{"formula": "c-indium(III) oxide", "case": "pair made of interstitial F and a Zr-on-In substitution (F_i–Zr_In), charge +1, spin 1/2, on the In site with 6 O at a mean 2.19 Å, about C1 symmetry, nucleus: In with 6 O at 2.11 to 2.24 Å, 4.62 Å from the atom with the most spin", "xc": "DD-PBE0 on HSE06 geometries", "remark": "a lower, rearranged state exists", "CQ(¹¹⁵In) [MHz]": 106, "Voronoi spin population of the atom [electrons]": 0.000}
{"formula": "monoclinic HfO2", "sg": "P21/c", "case": "In on Hf's site next to interstitial Cu, charge +1, spin 1/2, about C1 symmetry, nucleus: In with 7 O at 2.11 to 2.38 Å and 1 Cu at 2.51 Å, part of the defect, 2.51 Å from the atom with the most spin", "xc": "hybrid DFT (HSE06)", "CQ(¹¹⁵In) [MHz]": -109, "electric field gradient asymmetry parameter": 0.66, "Voronoi spin population of the atom [electrons]": -0.003, "s-orbital spin population in the atom's PAW sphere [electrons]": -0.001, "Np↑ − Np↓ in the atom's PAW sphere [electrons]": -0.002, "integrated d spin density inside the atomic PAW sphere [electrons]": -0.001}
{"formula": "wurtzite GaN", "sg": "P63mc", "case": "In on Ga's site next to a vacancy of N, charge 0, spin 1/2, about Cs symmetry, nucleus: In with 3 N at 2.15 to 2.20 Å, part of the defect, 2.86 Å from the atom with the most spin", "xc": "r²SCAN on HSE06 geometries", "CQ(¹¹⁵In) [MHz]": -39.7, "Voronoi spin population of the atom [electrons]": 0.070}
{"formula": "InGaZnO4 (IGZO)", "sg": "P2/m", "case": "pair made of a Li-on-Zn substitution and a Hf-on-In substitution (Li_Zn–Hf_In), Ga and Zn ordered in rows, charge +1, spin 1/2, on the In site with 6 O at a mean 2.19 Å, about C1 symmetry, nucleus: In with 6 O at 2.16 to 2.23 Å, 4.63 Å from the atom with the most spin", "xc": "hybrid DFT (HSE06)", "CQ(¹¹⁵In) [MHz]": 198, "electric field gradient asymmetry parameter": 0.46, "Voronoi spin population of the atom [electrons]": 0.000}